{"compound": "Nb₃RuCN₂", "space_group": "Imm2", "method": "DFT-PBEsol", "lowest optical-branch frequency at the BZ center (negative for an imaginary mode) [1/cm]": 44.07}
{"compound": "TiPt3In2", "space_group": "P4/mmm", "method": "MACE-MPA-0 (machine-learned potential)", "remark": "doubtful: it relaxed to a cell whose proportions differ from the given one's by over 8%", "lowest optical-branch frequency at the BZ center (negative for an imaginary mode) [1/cm]": 54.38}
{"compound": "ScInPbI₆", "space_group": "P312", "method": "PET-OMat-S (machine-learned potential)", "lowest optical-branch frequency at the BZ center (negative for an imaginary mode) [1/cm]": 15.98}
{"compound": "HfO2", "space_group": "Pca21", "system": "at 5 GPa", "measured": "HfO2 (phase not stated) at ambient pressure: thermal conductivity 1.14 W/(m K) (298 to 698 K)", "method": "DFT-PBEsol", "lowest optical-branch frequency at the BZ center (negative for an imaginary mode) [1/cm]": 129.3, "mean κ_lat (T = 300 K) [W m-1 K-1]": 14.86, "average lattice thermal conductivity of the isotopically pure crystal at 300 K [W m-1 K-1]": 14.92}
{"compound": "NaLiSn₂Br₆", "space_group": "R3", "method": "DFT-HSE06", "lowest optical-branch frequency at the BZ center (negative for an imaginary mode) [1/cm]": 35.34}
{"compound": "SrMg₅", "space_group": "P6/mmm", "method": "AM05", "lowest optical-branch frequency at the BZ center (negative for an imaginary mode) [1/cm]": 50.50}
{"compound": "CaSc₂Ni₃", "space_group": "P4/mmm", "method": "HSE12s", "lowest optical-branch frequency at the BZ center (negative for an imaginary mode) [1/cm]": 67.98}
{"compound": "CaAgP", "space_group": "P6₃/mmc", "method": "DFT-r2SCAN", "lowest optical-branch frequency at the BZ center (negative for an imaginary mode) [1/cm]": 50.75}
{"compound": "Rb₄Pt₂S₂TeSe", "space_group": "Cm", "method": "DFT-r2SCAN", "lowest optical-branch frequency at the BZ center (negative for an imaginary mode) [1/cm]": 45.59}
{"compound": "RbMgTlF₄", "space_group": "I4mm", "system": "under biaxial strain of +1.2% in the (001) plane", "method": "DFT-PBEsol", "lowest optical-branch frequency at the BZ center (negative for an imaginary mode) [1/cm]": 46.39, "average high-frequency dielectric constant": 2.757, "mean long-wavelength refractive index": 1.660, "refractive index difference ne − no": -0.054}
{"compound": "BiTaO4", "space_group": "I41/a", "method": "DFT-HSE06", "lowest optical-branch frequency at the BZ center (negative for an imaginary mode) [1/cm]": 51.49}
{"compound": "NBrCl", "space_group": "P-1", "system": "+2.4% biaxial strain in the (100) plane", "method": "r²SCAN+D3(BJ)", "lowest optical-branch frequency at the BZ center (negative for an imaginary mode) [1/cm]": 25.27}
{"compound": "In₃AlAs₂Sb₂", "space_group": "Cmm2", "system": "-0.5% axial strain in the [010] direction", "method": "DFT-PBEsol", "lowest optical-branch frequency at the BZ center (negative for an imaginary mode) [1/cm]": 40.10}
{"compound": "Sc2GeC", "space_group": "P63/mmc", "method": "MACE-MPA-0 (machine-learned potential)", "lowest optical-branch frequency at the BZ center (negative for an imaginary mode) [1/cm]": 68.22}
{"compound": "Ca₂OTe", "space_group": "P4/nmm", "method": "r²SCAN+D4", "lowest optical-branch frequency at the BZ center (negative for an imaginary mode) [1/cm]": 61.36, "average high-frequency dielectric constant": 5.136, "mean long-wavelength refractive index": 2.266}
{"compound": "CsMgAgS₂", "space_group": "Cmme", "system": "under biaxial strain of +1.5% in the (010) plane", "method": "DFT-r2SCAN", "lowest optical-branch frequency at the BZ center (negative for an imaginary mode) [1/cm]": 30.90}
{"compound": "GeSn₂S₃Se₃", "space_group": "R3", "method": "rVV10", "lowest optical-branch frequency at the BZ center (negative for an imaginary mode) [1/cm]": 58.45}
{"compound": "HfZrN₂O", "space_group": "I4mm", "system": "P = 3 GPa", "method": "DFT-PBEsol", "lowest optical-branch frequency at the BZ center (negative for an imaginary mode) [1/cm]": 154.9, "mean κ_lat (T = 300 K) [W m-1 K-1]": 17.58, "average lattice thermal conductivity of the isotopically pure crystal at 300 K [W m-1 K-1]": 17.67}
{"compound": "SrCaBi4O8", "space_group": "Cm", "method": "rVV10", "lowest optical-branch frequency at the BZ center (negative for an imaginary mode) [1/cm]": 34.99}
{"compound": "CoAgSn₄", "space_group": "P4/mmm", "system": "at the lattice parameters of CoCuSn₄", "method": "DFT-r2SCAN", "lowest optical-branch frequency at the BZ center (negative for an imaginary mode) [1/cm]": 78.95}
{"compound": "ScGaN₂", "space_group": "P2/m", "system": "under biaxial strain of +2.4% in the (100) plane", "method": "DFT-r2SCAN", "lowest optical-branch frequency at the BZ center (negative for an imaginary mode) [1/cm]": -111.2}
{"compound": "In2Si2O7", "space_group": "Fd-3m", "method": "DFT-r2SCAN", "lowest optical-branch frequency at the BZ center (negative for an imaginary mode) [1/cm]": 49.76}
{"compound": "Ca10CuAg", "space_group": "I4/mmm", "system": "-2.4% biaxial strain in the (110) plane", "method": "PET-OMat-S (machine-learned potential)", "lowest optical-branch frequency at the BZ center (negative for an imaginary mode) [1/cm]": 45.79}
{"compound": "NbZn₂", "space_group": "Immm", "system": "at the lattice parameters of NbPd₂", "method": "DFT-HSE06", "lowest optical-branch frequency at the BZ center (negative for an imaginary mode) [1/cm]": 110.0}